[r2SCAN] HfMoNi₆ intermetallic (Pmm2): bulk modulus B_0 = 224 GPa
[r2SCAN] CaFe₂I₈ (calcium iron iodide) (C2/m): bulk modulus B_0 = 5 GPa
[r2SCAN] Y₂Co₃Al₉ intermetallic (Cmcm), (3 1 0) slab, treated as non-magnetic: vacuum work function = 3.4 eV
[r²SCAN+rVV10] Na3GdI3Br3 (Cm) (remark: the magnetic order is undecided): maximum local moment m_max = 6.98 Bohr magnetons, saturation magnetization = 0.24 T, ferromagnetic stabilization energy relative to the lowest competing magnetic order = 0.0 meV per magnetic atom
[r2SCAN] Y₅Al₃ intermetallic (P6₃/mcm) (remark: the magnetic order is undecided): maximum local moment m_max = 0.11 Bohr magnetons, saturation magnetization = 0.02 T, abs(P(E_F)) = 11 %, ferromagnetic stabilization energy relative to the lowest competing magnetic order = 4 meV per magnetic atom
[r²SCAN+rVV10] Hg4In5Se (R-3m): D_calc = 9.52 g/cc, energy relative to competing phases = 13 meV/atom, E_coh = 2.03 eV/atom, total DOS at the Fermi energy = 0.36 per eV per atom
[r2SCAN] RuIr₃O₈ (ruthenium iridium oxide) (Immm): formation energy from the elements = -1.0 eV/atom
[r2SCAN] Sc₂PtSi (scandium platinum silicide) (Fm-3m): total magnetic moment per atom = 0.0 μ_B/atom
[RPA, on RPBE's structures] Ta2RhAl3 (P63/mmc), (10-10) surface, sites: 1: OH adsorption energy E_ads calculated within the random-phase approximation (RPA) = -1.40 eV
[r2SCAN] LaIr intermetallic (P6₃/mmc): bulk modulus B_0 = 100 GPa
[the study of adsorption in HSE06 (starting from r²SCAN+rVV10's structures)] BiZr₂NbO₈ (bismuth zirconium niobium oxide) (P-1), (0 1 -1) slab, slab: large: CO adsorption energy (HSE06) = -0.20 eV
[the study of a defect in HSE06 (with r²SCAN+rVV10's lattice and size correction)] GaAlSe₃ (gallium aluminum selenide) (Cc), Ge substituting for Al: HSE06 acceptor ionisation energy of the defect, measured from the top of the valence band = 1.52 eV, min(E_T − E_V, E_C − E_T) for the deepest defect level in HSE06 = 1.01 eV, HSE06 germanium donor ionization energy = 1.01 eV
[r2SCAN] Ti₅Sn₂C₃ (titanium tin carbide) (R-3m): D_calc = 6.12 g/cc, energy relative to competing phases = 0 meV/atom, E_coh = 6.13 eV/atom, total DOS at the Fermi energy = 0.33 per eV per atom
[r²SCAN+rVV10] Hf₄CuSi₃ (hafnium copper silicide) (Pmm2): V/N = 17 Å3/atom
[a hydrogen-like model (on r²SCAN's band mass)] InGaN2 (I-42d), Sn on In's site (remark: a hydrogen-like estimate): E_C − E_D (HSE06) = 0.01 eV, min(E_T − E_V, E_C − E_T) for the deepest defect level in HSE06 = 0.01 eV
[r2SCAN] Sc₇Hf₂₈PN₃₅ (R3), treated as non-magnetic: V/N = 12 Å3/atom
[r2SCAN] Sc₂Ni₁₂P₇ (scandium nickel phosphide) (P-6), (21-31) slab, treated as non-magnetic: surface energy γ = 1.6 J m-2
[r²SCAN+rVV10] Cu2CdSnTe2S2 (Fmm2): total magnetic moment per atom = 0.0 μ_B/atom
[a hydrogen-like model (on r²SCAN+rVV10's band mass)] Ba₄Bi₂O (barium bismuth oxide) (I4mm), Y substituting for Ba (remark: a hydrogen-like estimate): E_C − E_D (HSE06) = 0.01 eV, min(E_T − E_V, E_C − E_T) for the deepest defect level in HSE06 = 0.01 eV
[r2SCAN] DyPd₂Sn intermetallic (Fm-3m): formation energy from the elements = -0.9 eV/atom
[r²SCAN+rVV10] TiAl₂ intermetallic (Cmmm): elongation of the equilibrium crystal habit = 1.06, Wulff shape flatness = 1.05, Wulff-shape surface energy Σγ_hkl A_hkl/ΣA_hkl = 1.865 J m-2, formation energy E_f of 5 nm NPs = -0.229 eV/atom, Wulff crystal sphericity = 0.92
[r2SCAN] Nd₂ScSi₂ (neodymium scandium silicide) (P4/mbm), (2 2 1) slab: surface energy γ = 1.3 J m-2
[r²SCAN+rVV10] Ba₂PbUO₆ (barium lead uranium oxide) (R-3): V/N = 17 Å3/atom
[r2SCAN] ScZrSn intermetallic (P6₃/mmc), (11-20) slab: vacuum work function = 3.8 eV